With r²SCAN+rVV10, we obtain for CsAuSe2 in #127 an energy above the ground-state hull of 0.0 meV atom⁻¹, a cohesive energy Ec of 3.21 eV per atom, a crystallographic density Dx of 6.41 g/cm^3 and a formation energy per atom including spin-orbit coupling of -0.721 eV per atom.
Calculations on HfFeCoSn in #216 with r²SCAN yield a shear modulus of 92.6 GPa, a Young's modulus E of 230 GPa, a Poisson ratio of 0.24, a crystallographic density Dx of 11.2 g/cm^3, a bulk modulus (K) of 149 GPa and a universal anisotropy factor AU of 0.07.
Calculations on Zr6Nb2O17 in C2 with r²SCAN yield an E_f of -3.48 eV per atom.
Calculations on ZrRhAl in #62 with r²SCAN yield an E_f of -0.93 eV per atom.
With r²SCAN shifted to the HSE06 gap, we obtain for BaLaInO4 in P21/c a refractive index in the long-wavelength limit of 2.00, an ε∞ of 3.99, an optical constant n at 589 nm of 2.04, a Δn(λ → ∞) of 0.022, a birefringence Δn at 589 nm of 0.024 and an Abbe number of 33.
Calculations on Mg2CoSn2 in P21/m with r²SCAN yield a 3d orbital population per Co atom (occupied states) of 8.2, an occupied Co 3d band center relative to the Fermi level of -1.48 eV, a 5s orbital population per Sn atom (occupied states) of 1.6, an occupied Sn 5s band center relative to the Fermi level of -7.61 eV, a 5p orbital population per Sn atom (occupied states) of 3.4 and an occupied Sn 5p band center relative to the Fermi level of -2.82 eV.
With r²SCAN, we obtain for Zr2TiAg2 in #65 a shortest Ag–Ag distance of 2.80 Å and a minimum Zr–Ti interatomic distance of 3.00 Å.
With r²SCAN, we obtain for TiTaRh6 in #123 an E_f of -0.67 eV per atom.
Calculations on BaLa(BO3)2 in #15 with r²SCAN yield a N_5d(EF) of Ba in states/(eV·Ba atom) of 0.063, a N_5d(EF) of La in states/(eV·La atom) of 0.080, a N_4f(EF) of La in states/(eV·La atom) of 0.042, a N_2p(EF) of B in states/(eV·B atom) of 0.003 and a N_2p(EF) of O in states/(eV·O atom) of 0.51.
With r²SCAN, we obtain for the 121Sb Mössbauer spectrum of Zr2Ru5Si2Sb in P4/mbm a Sb isomer shift δ (vs. InSb) of 2.75 mm/s, a Sb quadrupole interaction eQV_zz of -3.56 mm/s, a Vzz(Sb) of 8.12 ×10²¹ V/m² and an electric field gradient asymmetry η at the antimony nucleus of 0.00.
With HSE, we obtain for LuHCl2 in #194 a calculated smallest direct band-gap energy Eg,dir of 5.39 eV and a calculated band gap with SOC of 5.36 eV.
With r²SCAN, we obtain for La2IrPt4Ga3 in #115 an average Bader volume per La atom of 20.5 Å^3, an average Bader volume per Ir atom of 20.9 Å^3, an average Bader volume per Pt atom of 22.6 Å^3 and an average Bader volume per Ga atom of 13.6 Å^3.
With r²SCAN + SOC, we obtain for CrCoRh4Ga2 in #123 a magnetocrystalline anisotropy coefficient of -0.73 MJ/m³, a magnetocrystalline anisotropy (MCA) of -0.24 meV per magnetic atom and a spin magnetization of 0.56 T.
With r²SCAN, we obtain for Sr2MgAu3Ga4 in #115 a CIE L* of 84, a CIELAB a* of -3, a CIE b* of 11 and a CIE 1976 a,b chroma of 11.
Calculations on Y4NiS3 in P2/c with r²SCAN yield a calculated electronic band gap of 0.00 eV.
Calculations on Sc4SbSe2S in #10 with r²SCAN yield a reflectivity at 450 nm of 28 %, a reflectivity at 550 nm of 29 %, a reflectivity at 633 nm of 33 % and a reflectivity at 650 nm of 34 %.